Simulation summary

Compound	Symmetry	System	Method	Remark	Result	expt.
Ti5Ru6Al	Immm	neutral C interstitial, 24-atom cell	optB88-vdW	-	density of states within about 0.4 eV of the Fermi energy 0.392 states/eV per atom	-
BeCdSe2	Pmn21	-	PET-MAD-S 1.6 (machine-learned potential)	-	volume 22.2 Å³ per atom	-
Ge2ScY2 (100) surface	P4/mbm	slab thickness = 3.6 Å	HSE	-	work function Φ 3.00 eV	-
Nb5Ta8	P-1	neutral niobium on the tantalum site (site 4 of 4), 26-atom simulation cell	r²SCAN	-	density of states within about 0.4 eV of the Fermi energy 1.259 states/eV per atom	-
GaSc3 (10-10) surface	P63/mmc	slab thickness = 10.7 Å	MS0	-	work function Φ 3.23 eV	-
Ga2La2Zn	C2/m	neutral interstitial gallium, 30-atom supercell, elemental reference states	HSE	doubtful: it includes the strain energy of another functional's geometry	formation energy E_f 0.56 eV	-
Fe6Ni5Pt	Cmmm	neutral missing iron atom (next to 4 Fe, 6 Ni and 2 Pt), 36-atom supercell, elemental reference states	GGA-PBEsol	-	formation energy E_f 1.88 eV	-
Au3PdSn6	P21/c	-	MACE-MPA-0 (machine-learned potential)	-	Voigt–Reuss–Hill shear modulus 13.90 GPa; Young's modulus (Voigt–Reuss–Hill average) 38.58 GPa; isotropic Poisson ratio (VRH) 0.388; vL (polycrystal) 2.776 km s⁻¹; polycrystalline transverse sound velocity 1.189 km s⁻¹; ΘD (elastic) 139.1 K	-
C5Ta2Zr3	-	(100) thin film, thickness ≈ 14 Å, indexed as {211} in the underlying cubic cell, Mo substituted for the outermost Ta	HSE	-	density of states within about 0.2 eV of the Fermi energy 0.251 states/eV per atom	-
CdCr2H4K2O10	P-1	-	GGA-PBEsol	-	B0 37 GPa	-
AlCuSSe (010) surface	Cc	slab thickness = 11.5 Å	r²SCAN	-	electron affinity (EA) 3.69 eV	-
ZrWMo2S8	P-6m2	neutral Mo vacancy, 36-atom cell, from the pure elements	r2SCAN+rVV10	-	formation energy E_f 6.18 eV	-
YbAl3B4O12	R32	neutral B vacancy (site 2 of 2), 40-atom cell, from the pure elements	r²SCAN	-	formation energy E_f 10.87 eV	-
ordered SrPd2In0.5Ga0.5	C2/c	-	r²SCAN	-	density 7.119 g/cm3; average nearest-neighbor distance ⟨dNN⟩ 2.723 Å; cell length a 8.928 Å; b-axis length 11.74 Å; c 8.288 Å; angle between the a and c axes of the conventional cell 122.5 deg	-
Ca6Pd5	C2/m	gold replacing palladium (site 1 of 3), site fraction 1/15	SOGGA	-	density of states within about 0.4 eV of the Fermi energy 0.395 states/eV per atom	-
PtTe (101) surface	P42/mmc	slab thickness = 10.2 Å	HSE	-	calculated band gap 0.47 eV	bulk PtTe (orthorhombic): band gap 0 eV (a metal, no gap)
LuO6ScY2	P21/c	-	r2SCAN+D3(BJ)-ATM	doubtful	me* 2.66 m₀	-
AsGa	-	indium replacing gallium, site fraction 1/27	DSH	-	calculated largest energy gap near the Fermi level 1.607 eV; calculated HOMO-LUMO gap 1.607 eV	undoped AsGa (sphalerite, F-43m): band gap 1.43 eV (at Γ)
V2W5 (001) surface	C2/m	slab thickness = 6.9 Å	GGA-PBEsol	-	calculated band gap 0.00 eV	-
HgSSe2Zn2	I-4m2	-	GLLB-SC	-	calculated band gap 1.11 eV	-
SbSiTe3	R-3	freestanding sheet, 4L	rVV10	-	IP 4.87 eV	-
Ta2S3	P6322	Hf substituting for Ta (site 1 of 3), 1 in 24	r2SCAN+SOC	doubtful: it includes the strain energy of another functional's geometry	substitutional energy -1.20 eV	-
ordered Ga0.625Al0.375P0.125As0.875	P1	bismuth replacing arsenic (site 6 of 7), site fraction 1/14	r2SCAN+rVV10	-	substitutional energy 1.68 eV	-
C4Ta3Ti5	Cm	nitrogen replacing carbon (next to 2 Ta and 4 Ti), site fraction 1/8	r²SCAN	-	density of states within about 0.4 eV of the Fermi energy 0.611 states/eV per atom	-
AgCu9	C2/m	-	optPBE-vdW	-	calculated band gap 0.00 eV	-
S3SeV5	Cm	-	RPA@r2SCAN	-	energy relative to the composition-weighted average of V5Se4 and V5S4 in their I4/m forms 7.691 meV/atom	-
C2InSnTi4	P-6m2	-	PET-MAD-S 1.6 (machine-learned potential)	-	B0 122 GPa	-
ordered CdSe0.5Te0.5	Pmn21	-	DFT-LDA	doubtful: the gap is so narrow that the bands may be crossed or inverted	calculated band gap 0.12 eV	-
AuMnPd2	P4/mmm	magnesium replacing manganese, doped with 25% magnesium	HSE12	-	density of states within about 0.4 eV of the Fermi energy 0.221 states/eV per atom; spin polarisation near the Fermi level -2.68 %; net μ_spin per cell 14.03 μ_B; max. atomic spin moment ms 4.587 μ_B	-
CdGa2HfO6 (10-10) surface	P-3m1	slab thickness = 11.9 Å	GGA-PBEsol	-	E_surf 0.42 J m-2	-
Hf2Ni12P7	P-6	zirconium replacing hafnium (18-fold site), site fraction 1/4	PET-MAD-S 1.6 (machine-learned potential)	-	substitutional energy -0.46 eV	-
AuCa2NPt	P4/mmm	neutral missing nitrogen atom, 30-atom supercell, elemental reference states	PET-MAD-S 1.6 (machine-learned potential)	-	formation energy E_f 0.83 eV	-